Computed values

Ba₂Cu₂P₂Te₂O₁₃ in C2/c, #15, Vac_P⁰, P-rich by DFT-r2SCAN -> formation energy 11.0 eV
Sr₃InCrO₆ in R3̄c, #167, Vac_O⁰, O-rich by r²SCAN+U -> formation energy 5.3 eV
cubic BAs, Vac_As⁰, As-rich by DFT-r2SCAN -> formation energy 5.8 eV
NiBi3 in Pnma, neutral Bi vacancy, site 4c at 0.38 0.25 0.08, Bi-rich by r²SCAN+rVV10 -> formation energy 0.3 eV
BaTiV2O8 in P-3m1, neutral Ba vacancy, Ba-rich by DFT-r2SCAN -> formation energy 10.5 eV
C14 HfAl₂, Vac_Hf⁰, Hf-rich by DFT-r2SCAN -> formation energy 3.1 eV
Ca₂CuFeO₃S in P4/nmm, #129, Vac_S⁰, S-rich by DFT-r2SCAN -> formation energy 3.0 eV
Zr₅Al₃C in P6₃/mcm, #193, Vac_C⁰, C-rich by DFT-r2SCAN -> formation energy 1.3 eV
kotoite-type Co₃(BO₃)₂, Vac_B⁰, B-rich by r²SCAN+U -> formation energy 7.7 eV
greenockite (CdS), Vac_Cd⁰, Cd-rich by r²SCAN+rVV10 -> formation energy 4.4 eV
V₂GeC in P6₃/mmc, #194, Va_Ge⁰, Ge-rich by DFT-r2SCAN -> formation energy 1.0 eV
LaAgTiO₄ in P4/nmm, #129, Vac_Ag⁰, Ag-rich by DFT-r2SCAN -> formation energy 0.6 eV
IrTaO₄ in I4₁md, #109, Vac_O⁰, site 8b at 0 0.21 0.26, O-rich by DFT-r2SCAN -> formation energy 4.1 eV
h-GaTe, Vac_Ga⁰, Ga-rich by r²SCAN+rVV10 -> formation energy 1.7 eV
CaMg₃SiN₄ in I4₁/a, #88, Vac_Ca⁰, Ca-rich by DFT-r2SCAN -> formation energy 5.8 eV
Sc3IrC4 in Immm, neutral Sc vacancy, site 2a at 0 0 0, Sc-rich by DFT-r2SCAN -> formation energy 4.0 eV
Sr₂Cu₃O₅ in Cmmm, #65, Vac_Cu⁰, site 2c at 0.5 0 0.5, Cu-rich by DFT-r2SCAN -> formation energy 1.7 eV
SiAsTe3 in R-3, neutral As vacancy, As-rich by r²SCAN+rVV10 -> formation energy 0.9 eV
hexagonal Mn₃Ge in P6₃/mmc, #194, Vac_Mn⁰, Mn-rich by DFT-r2SCAN -> formation energy 0.6 eV
Mn₂HfS₄ in P4₁22, #91, Vac_S⁰, site 8d at 0.01 0.25 0.75, S-rich by DFT-r2SCAN -> formation energy 3.3 eV
Bi8Se3 in R-3m, neutral Bi vacancy, site 6c at 0 0 0.36, Bi-rich by r²SCAN+rVV10 -> formation energy 0.5 eV
Sc₅Al₂Te₂ in Cmce, #64, Vac_Sc⁰, site 16g at 0.13 0.17 0.33, Sc-rich by DFT-r2SCAN -> formation energy 1.8 eV
ZrV2O7 in Pa-3, neutral V vacancy, V-rich by DFT-r2SCAN -> formation energy 12.1 eV
Gd₅Ru₂O₁₂ in C2/m, #12, Vac_Gd⁰, site 4i at 0.31 0 0.67, Gd-rich by DFT-r2SCAN -> formation energy 12.2 eV